PBEsol on HSE06 geometries gives Y on Zr's site next to interstitial H in monoclinic ZrO2 (P21/c) (charge +1, spin 1/2, about C1 symmetry, nucleus: Zr with 7 O at 2.08 to 2.19 Å, 2.08 Å from the atom with the most spin) (remark: a lower, rearranged state exists) a quadrupole coupling eQVzz/h of ⁹¹Zr of -31.8 MHz and a net spin on the atom (in its Voronoi cell) of -0.013 electrons.
r2SCAN-D4/SMD//B3LYP-D4 predicts that SiF₃-CH₂SiH₃ Si-C bond oxidation by aqueous H₂SO₅, cluster model of SiC or SiCO (3 further explicit waters, etchant at 1 mol/L, its parts already together, multistep oxidation) (remark: this method missed its lab check) has a Gibbs energy of the reactant complex relative to the separated reactants (25 °C) of 25.2 kJ/mol, a Gibbs energy of the intermediate relative to the separated reactants (adduct, 25 °C) of 58.7 kJ/mol, a Gibbs energy of the second transition state relative to the separated reactants (C-O forms, Si-C breaks, O-O breaks and H transfer, 25 °C) of 86.3 kJ/mol and a Gibbs energy of the product complex relative to the separated reactants (25 °C) of -277.8 kJ/mol.
HSE06 on r2SCAN geometries gives a Zn atom (bonded to 4 O; 3.73 Å from the defect) at an O vacancy holding two H (charge +2; as one H on metal and a hydroxyl; the missing O was bonded to 4 Zn; nearest metals Zn at 1.9 Å, Zn at 2.0 Å, Zn at 2.2 Å, Zn at 2.4 Å and Zn at 2.7 Å) in amorphous oxide of In and Zn in the atomic ratio 1:5 (remark: such values missed their lab check; a learned potential made the glass) a quadrupole coupling C_Q of ⁶⁷Zn of 29.6 MHz.
r2SCAN+rVV10 predicts that diffusion of the interstitial O in bulk θ-CuAl2 (remark: the same calculation in r2SCAN missed its lab check) has a migration barrier of 1.38 eV.
r2SCAN ΔSCF on r2SCAN+rVV10 geometries predicts that a C atom (in CH3AlCl; bonded to 3 H and Al) of reacted AlMe2Cl (split into CH3AlBrCl (with Br from the slab, with no bond to the surface) and CH3 (on Si)) on bromine-passivated Si(100)-2×1 surface with a single Br on every dimer atom (coverage 0.85 per nm²) (remark: its lab check passed, but had no case like this; other products may be lower) has a core-level C 1s binding energy (from the vacuum level of the adsorbate-free surface, calibrated to one measured line) of 288.37 eV.
r2SCAN on HSE06 geometries gives the calcium–germanium complex (Ca_{Ga}–Ge_{Ga}) in gallium mononitride (GaN) (charge +1, spin 1/2, about C1 symmetry, nucleus: Ga with 4 N at 1.92 to 1.98 Å, 1.98 Å from the atom with the most spin) (remark: the isotropic part lacks core polarization; in a test radical the isotropic part was over 25% off the all-electron value) an isotropic ⁶⁹Ga hyperfine coupling a of -83.8 MHz and an axial ⁶⁹Ga hyperfine coupling b (A∥ = a + 2b) of -2.26 MHz.
r2SCAN with a full core hole gives an O atom (neighbours Ga at 1.87 Å (which has 4 O), Zn at 2.00 Å (4 O), In at 2.04 Å (4 O); 2.48 Å from the defect) at an O vacancy (charge +2; the missing O was bonded to 1 In, 1 Ga and 1 Zn; nearest metals In at 2.2 Å, Ga at 2.3 Å, Zn at 2.4 Å, Zn at 3.2 Å and Zn at 3.3 Å) in amorphous In-Ga-Zn oxide (In:Ga:Zn = 1:1:2) (1 eV broadening, energy scale calibrated to ZnO's measured peak) (remark: such values missed their lab check; a learned potential made the glass) an onset of the O K-edge absorption (where the cross-section reaches 0.25 Mb) of 530.62 eV, a centroid of the O K-edge absorption (over 528 to 548 eV) of 538.38 eV, a peak energy of the O K-edge absorption (1st of 3 peaks) of 531.1 eV, a peak energy of the O K-edge absorption (2nd of 3 peaks) of 535.5 eV and a peak energy of the O K-edge absorption (3rd of 3 peaks) of 546.3 eV.
HSE06 predicts that interstitial hydrogen close to the interface between HfO₂ and GaN(0001) (4.6 Å into the amorphous HfO2 from interface 2, the N face, (000-1), of GaN against HfO2, bonded to 1 O at charge +1, bonded to 3 Hf at charge -1) (remark: one site in one model; this method missed its lab check) has a transition level above valence band of GaN (+1/-1) of 2.78 eV, a transition level below conduction band of GaN (+1/-1) of 0.43 eV, a transition level above valence band of amorphous HfO2 (+1/-1) of 3.70 eV and a transition level below conduction band of amorphous HfO2 (+1/-1) of 1.86 eV.
r2SCAN on HSE06 geometries gives the calcium–lithium complex (Ca_{Ga}–Li_{Ga}) in monoclinic gallium sesquioxide (charge -2, spin 1/2, on the Ga site with 4 O at a mean 1.84 Å and the Ga site with 6 O at a mean 2.00 Å, about C1 symmetry, nucleus: Ga with 6 O at 1.93 to 2.03 Å, 1.93 Å from the atom with the most spin) (remark: the isotropic part lacks core polarization; in a test radical the isotropic part was over 25% off the all-electron value) an isotropic ⁶⁹Ga hyperfine coupling a of -87.2 MHz and an axial ⁶⁹Ga hyperfine coupling b (A∥ = a + 2b) of -0.98 MHz.
rev-vdW-DF2 gives the reaction Rh(cod)(Cp)* → Rh(Cp)* + cod* on Rh(111) precovered with 5.1 H per nm² (1.57 nm² cell, cod: 1,5-cyclooctadiene) (remark: DFT didn't follow the whole path) a Rh-C distance in the transition state (breaking bond) of 2.24 Å, a magnitude of the transition state's imaginary frequency (rigid slab) of 196 cm-1, a net Bader charge on the adsorbate in the transition state of 0.32 e and a zero-point correction to the forward barrier of -0.16 eV.
PBEsol on HSE06 geometries gives the aluminum–aluminum complex (Al_{Hf}–Al_{Hf}) in monoclinic hafnium(IV) oxide (P2₁/c) (charge -1, spin 1/2, about C1 symmetry, nucleus: Hf with 7 O at 2.02 to 2.32 Å, 2.18 Å from the atom with the most spin) (remark: this charge is never the stable one) a net spin on the atom (in its Voronoi cell) of -0.003 electrons.
r2SCAN with half a core hole gives an O atom (neighbours Ga at 1.84 Å (which has 4 O), Ga at 1.88 Å (4 O), Ga at 1.98 Å (5 O), In at 2.53 Å (6 O); 2.4 Å from the defect) at an O vacancy (charge +2; the missing O was bonded to 1 In, 2 Ga and 1 Zn; nearest metals In at 2.1 Å, Zn at 2.3 Å, Ga at 2.4 Å, Ga at 2.4 Å and In at 2.8 Å) in amorphous mixed oxide of indium, gallium and zinc in the atomic proportions 1:3:2 (1 eV broadening, energy scale calibrated to ZnO's measured peak) (remark: such values missed their lab check; a learned potential made the glass) an onset of the O K-edge absorption (where the cross-section reaches 0.25 Mb) of 533.27 eV, a centroid of the O K-edge absorption (over 528 to 548 eV) of 539.46 eV, a peak energy of the O K-edge absorption (1st of 3 peaks) of 535.2 eV, a peak energy of the O K-edge absorption (2nd of 3 peaks) of 538.2 eV and a peak energy of the O K-edge absorption (3rd of 3 peaks) of 542.8 eV.
r²SCAN predicts that an In atom (with a share of the trapped electrons; neighbours O at 2.08, 2.12, 2.18, 2.54 and 2.60 Å; nearest metal Ga at 3.01 Å; 1.94 Å from the defect) at an O vacancy (charge 0; the missing O was bonded to 1 In and 2 Ga; nearest metals Ga at 1.3 Å, In at 1.9 Å, Ga at 2.0 Å, Zn at 3.3 Å and Ga at 3.4 Å) in amorphous mixed oxide of indium, gallium and zinc in the atomic proportions 1:4:1 (remark: a learned potential made the glass) has a gain of s electrons in the atom's sphere (relative to the same atom without the defect) of 0.05.
r2SCAN+rVV10 predicts that wurtzite AlN with Ca on 8.33% of the cation sites and Ti on 8.33% of the cation sites ((0001) film at +2% biaxial strain, one quasi-random Al40Ca4Ti4N48 cell, lowest unconstrained path found for polarization reversal in 48 formula units) (remark: not checked against measurements) has a switching barrier of 65.4 meV per formula unit.
r²SCAN gives an O atom (bonded to 3 Ga; to 2 Ga and 1 Zn without the defect; 2.59 Å from the defect) at interstitial H (charge -1; as H on metal; nearest metals Ga at 1.6 Å, Zn at 2.0 Å, Ga at 3.1 Å, Zn at 3.1 Å and Zn at 3.2 Å) in amorphous Ga-Zn oxide (Ga:Zn = 5:1) (remark: not checked against measurements; a learned potential made the glass; usually not the lowest form at this charge; includes a lasting rearrangement of the glass; without the cell's charged background, about 0.2 eV higher per unit of positive charge; with the core hole its sign may differ) an initial-state O 1s binding-energy shift (relative to its element's mean in the defect-free film) of -0.53 eV and an initial-state O 1s binding-energy shift (relative to the same atom without the defect) of -0.43 eV.
rev-vdW-DF2 gives a 1,5-cyclooctadiene (cod) adlayer on Ir(100) (1.19 nm² cell, cod: 1,5-cyclooctadiene) a work function (0.8 per nm²) of 4.75 eV, a mean Bader charge per adsorbate (0.8 per nm²) of -0.12 e, a work function (1.7 per nm²) of 4.20 eV, a mean Bader charge per adsorbate (1.7 per nm²) of -0.23 e, a work function (3.4 per nm²) of 4.44 eV and a mean Bader charge per adsorbate (3.4 per nm²) of -0.15 e.